{"compound": "underdense amorphous InGaZnO4 of density 4.75 g/cm³", "system": "O atom (bonded to 1 In, 1 Ga and 1 Zn; 3.99 Å from the defect) at an O vacancy (charge +2; the missing O was bonded to 1 In and 2 Ga; nearest metals In at 2.5 Å, Ga at 2.6 Å, Ga at 2.8 Å, Zn at 3.3 Å and Zn at 3.3 Å)", "method": "DFT (r2SCAN)", "remark": "not checked against measurements; a learned potential made the glass; without the cell's charged background, about 0.2 eV higher per unit of positive charge; with the core hole its sign may differ", "initial-state ΔBE(O 1s) vs. the O mean in the defect-free film [eV]": -0.03, "initial-state oxygen 1s core-electron binding energy minus that of the same atom without the defect [eV]": 0.00}